First-principles data

r2SCANh run on triclinic BiRhTi4Sn14O40 (P1) finished: net magnetic moment = 0.0 μB/atom